Computed values

* Br2 Cl2 Cs2 Pt1 in Pmm2, no. 25: PET-OMat-S (machine-learned potential) shear modulus (Hill average) 4.91 GPa, Young's modulus (Hill average) 12.32 GPa, Poisson's ratio (Hill average) 0.255, longitudinal speed of sound in a polycrystal 1.956 km/s, transverse speed of sound in a polycrystal 1.121 km/s, elastic Debye temperature 106.6 K
* Cu1 Hf4 Zn1 in P4/mmm, no. 123: MACE-MPA-0 (machine-learned potential) shear modulus (Hill average) 55.24 GPa, Young's modulus (Hill average) 143.2 GPa, elastic constant C11 187.6 GPa, elastic constant C12 60.71 GPa, elastic constant C13 101.9 GPa, elastic constant C33 147.5 GPa
* InSn3Se4 in P4/mmm: PET-OMat-S (machine-learned potential) shear modulus (Hill average) 20.64 GPa, Young's modulus (Hill average) 53.91 GPa, elastic constant C11 74.34 GPa, elastic constant C12 48.83 GPa, elastic constant C13 17.23 GPa, elastic constant C33 100.9 GPa
* Pd7 V5 in C2/m, no. 12: MEAM (force field) shear modulus (Hill average) 60.47 GPa, Young's modulus (Hill average) 166.2 GPa, Poisson's ratio (Hill average) 0.374, longitudinal speed of sound in a polycrystal 5.596 km/s, transverse speed of sound in a polycrystal 2.508 km/s, elastic Debye temperature 346.3 K
* μ-phase Ta$_{6}$Ni$_{7}$: MACE-MPA-0 (machine-learned potential) shear modulus (Hill average) 79.52 GPa, Young's modulus (Hill average) 210.7 GPa, elastic constant C11 323.9 GPa, elastic constant C12 151.4 GPa, elastic constant C13 135.6 GPa, elastic constant C33 313.1 GPa
* Sn4 Y3 in Cmcm, no. 63: PET-MAD-S 1.6 (machine-learned potential) shear modulus (Hill average) 35.04 GPa, Young's modulus (Hill average) 88.34 GPa, highest zone-centre vibration of the computed cell 178.1 cm⁻¹, Poisson's ratio (Hill average) 0.260, longitudinal speed of sound in a polycrystal 4.107 km/s, transverse speed of sound in a polycrystal 2.337 km/s
* Ga1 In1 Na2 S4 in I$\bar{4}$, no. 82: SevenNet-0 (machine-learned potential) (remark: doubtful: it relaxed to a cell whose proportions differ from the given one's by over 8%) shear modulus (Hill average) 10.06 GPa, Young's modulus (Hill average) 27.30 GPa, elastic constant C11 54.88 GPa, elastic constant C12 27.12 GPa, elastic constant C13 29.09 GPa, elastic constant C33 29.48 GPa
* Br1 H4 Sb1 in P4/nmm, no. 129: HSE06+D3 (remark: doubtful: the differences between the cells may be largely numerical noise or rounding) shear modulus (Hill average) 8.49 GPa, Young's modulus (Hill average) 21.75 GPa, elastic constant C11 25.80 GPa, elastic constant C12 9.38 GPa, elastic constant C13 12.72 GPa, elastic constant C33 28.31 GPa